Computed values

Calculations on the (101) surface plane of Mn₃Co₇ (space group P4/mmm, no. 123) (4.8 Å film) with PBEsol (remark: not the ground state; doubtful) yield a vacuum work function of 4.5 eV.
With r²SCAN, we obtain for TaNb₃Se₃S₃ (space group Pm, no. 6) a formation energy of -1.1 eV/atom.
With r²SCAN, we obtain for a neutral In vacancy (site 2 of 2) in Sc5In3N8 (space group P2/m) (32-atom cell) a calculated largest gap near E_F of 1.327 eV and a calculated electronic gap between occupied and empty levels of 0.000 eV.
Calculations on a neutral aluminum antisite on the gallium site (Al_Ga) in Pd₄GaAl₃ (space group R3, no. 146) (32-atom cell) with r²SCAN+SOC yield an electronic DOS in a window of about ±0.4 eV centered on the Fermi energy of 0.261 states/eV per atom.
With HSE06, we obtain for a neutral calcium antisite on the palladium site (Ca_Pd) (10-fold site) in Ca₂Pd₆As₃ (space group P31m, no. 157) (33-atom cell) an electronic DOS in a window of about ±0.4 eV centered on the Fermi energy of 0.281 states/eV per atom.
With r²SCAN, we obtain for substitutional cobalt on the gallium site (Co_Ga) in alpha-gallium(III) oxide (space group R3̄c, no. 167) (1 in 16) a calculated largest gap near E_F of 2.602 eV and a calculated electronic gap between occupied and empty levels of 2.602 eV. Experimentally, undoped Ga2O3 (α, corundum, R-3c) has a band gap of 5.1 eV.
With PET-OMat-S (machine-learned potential), we obtain for a neutral scandium antisite on the indium site (Sc_In) (site 1 of 2) in ScIn₂CrS₆ (space group R3, no. 146) (40-atom cell, from the pure elements) a defect formation enthalpy ΔH_f of -3.4 eV.
With r²SCAN+D3(BJ), we obtain for a 2D sheet of titanium monotelluride (space group P4/nmm, no. 129) (3 layers) an average nearest-neighbor distance ⟨d_NN⟩ of 2.805 Å, a separation of the outermost nuclei along the surface normal of 18.23 Å and an average spacing between neighboring layers of 7.066 Å.
Calculations on substitutional carbon on the nitrogen site (C_N) (site 1 of 4) in GaAl₂N₃ (space group C2/m, no. 12) (1 in 18) with MACE-MPA-0 (machine-learned potential) yield a ΔE_sub of 2.9 eV.
Calculations on a neutral antimony antisite on the gallium site (Sb_Ga) in In₂GaSb₃ (space group P2₁, no. 4) (24-atom cell, from the pure elements) with PBEsol (remark: doubtful) yield a defect formation enthalpy ΔH_f of 1.4 eV.
Calculations on Cu₂GeS₂Se (space group Imm2, no. 44) with TM yield an electronic DOS in a window of about ±0.4 eV centered on the Fermi energy of 0.095 states/eV per atom.
With r²SCAN, we obtain for La₃Ag₃Zn₈ (space group C2/m, no. 12) a length of lattice vector a of 14.40 Å, a unit-cell edge length b of 8.970 Å and a cell length c of 4.544 Å.
With r²SCAN+rVV10, we obtain for Sc₆Zn₅Sn (space group Cmmm, no. 65) an electronic DOS in a window of about ±0.4 eV centered on the Fermi energy of 0.645 states/eV per atom.
With SevenNet-l3i5 (machine-learned potential), we obtain for a neutral potassium self-interstitial (Kᵢ) in K₃BiAs₆Se₁₂ (space group P3̄, no. 147) (44-atom cell, from the pure elements) a defect formation enthalpy ΔH_f of -1.2 eV.
With r²SCAN-L, we obtain for a neutral tin vacancy (V_Sn) in Zr₆PdSn₂ (space group P31m, no. 157) (27-atom cell, from the pure elements) (remark: doubtful: it includes the strain energy of another functional's geometry) a defect formation enthalpy ΔH_f of 3.6 eV.
With PBEsol, we obtain for the (10-11) surface of Ir2PdSn4 (space group R-3m) (3.6 Å film) a calculated band gap of 0.0 eV.
Calculations on a neutral hydrogen vacancy (V_H) (site 1 of 2) in LiH₃O₂ (space group C2/m, no. 12) (48-atom cell) with TM yield a total magnetization of the cell of 1 μB and a largest atomic spin magnetic moment of 0.525 μB.
Calculations on HfGeSi₂O₈ (space group Immm, no. 71) with HSE06 yield a calculated largest gap near E_F of 4.482 eV and a calculated electronic gap between occupied and empty levels of 4.482 eV.
With PBEsol, we obtain for the (101̄0) surface plane of Ta₂PdAl₃ (space group P6₃/mmc, no. 194) (4.5 Å film) an electronic DOS in a window of about ±0.2 eV centered on the Fermi energy of 1.022 states/eV per atom.
With HSE06, we obtain for the (010) surface plane of AgGa₂Al₃ (space group C2/m, no. 12) (8.7 Å film) (remark: doubtful) an electronic DOS in a window of about ±0.2 eV centered on the Fermi energy of 0.239 states/eV per atom.
With HSE06, we obtain for Au₅Zn₂ (space group C2/c, no. 15) (remark: doubtful: it includes the strain energy of another functional's geometry) a formation energy of -0.2 eV/atom.
With r²SCAN+SOC, we obtain for neptunium (space group P4/nmm, no. 129) (remark: doubtful) an average band velocity magnitude at E_F of 1.872 10⁵ m/s.
With SOGGA, we obtain for CuSbTe (space group Pnma, no. 62) a formation energy of 0.0 eV/atom.
Calculations on substitutional sulfur on the selenium site (S_Se) (next to 1 Ag) in CaLaAgSe₃ (space group P2₁/m, no. 11) (1 in 12) with r²SCAN yield a length of lattice vector a of 8.510 Å, a unit-cell edge length b of 4.172 Å, a cell length c of 9.274 Å, an average distance from the dopant site to its nearest neighbor of 2.556 Å and a relative change in volume per atom of -0.854 %.